We ran r2SCAN+rVV10 on KAgIn$_2$S$_4$ [I$\bar{4}$2m] (face: (0 0 1)) (remark: with most of the surface rearranged) and found that its area fraction of {001} facets in the Wulff shape is 35 %. We ran r2SCAN+rVV10 on CuSbAs$_2$ [P$\bar{4}$m2] (face: (0 0 1)) and found that its area fraction of {001} facets in the Wulff shape is 0.0 %. When alpha-Ta$_3$Ge (face: (0 0 1)) is calculated with r²SCAN, the area fraction of {001} facets in the Wulff shape is 2 %. When LiSc2I2Br [I4/mmm] (face: (0 0 1)) is calculated with r2SCAN+rVV10, the area fraction of {001} facets in the Wulff shape is 52 %. We ran r2SCAN+rVV10 on Ba2Nd2Cd2H [I4/mmm] and found that its area fraction of {001} facets in the Wulff shape is 44 %. We ran r²SCAN on Ru2TlP2 [I4/mmm] (face: (0 0 1)) and found that its area fraction of {001} facets in the Wulff shape is 77 %. When Ca5Si2IF [I4/mcm] (face: (0 0 1)) is calculated with r²SCAN, the area fraction of {001} facets in the Wulff shape is 34 %. We ran r²SCAN on BaRu$_2$B$_2$ [I4/mmm] (face: (0 0 1)) and found that its area fraction of {001} facets in the Wulff shape is 40 %. We ran r²SCAN on Na$_2$ThOs$_4$Si$_2$P$_2$ [Immm] (remark: with most of the surface rearranged) and found that its area fraction of {001} facets in the Wulff shape is 0.0 %. We ran r2SCAN+rVV10 on PbSnTe$_2$ [P4/mmm] and found that its area fraction of {001} facets in the Wulff shape is 9 %. We ran PBEsol on PrRuSi [P4/nmm] (face: (0 0 1)) and found that its area fraction of {001} facets in the Wulff shape is 52 %. When Y$_4$Te$_5$ [I4/m] (face: (0 0 1)) is calculated with r²SCAN, the area fraction of {001} facets in the Wulff shape is 37 %. We ran r²SCAN on Li2Pt2B [P4/mbm] (face: (0 0 1)) and found that its area fraction of {001} facets in the Wulff shape is 34 %. We ran r²SCAN on Nd$_2$MgCu$_2$ [P4/mbm] and found that its area fraction of {001} facets in the Wulff shape is 5 %. When ScRu$_2$Si$_2$ [I4/mmm] (face: (0 0 1)) is calculated with r2SCAN+rVV10, the area fraction of {001} facets in the Wulff shape is 11 %. When CaCu$_2$SiS$_4$ [I$\bar{4}$2m] (face: (0 0 1)) is calculated with r2SCAN+rVV10, the area fraction of {001} facets in the Wulff shape is 24 %.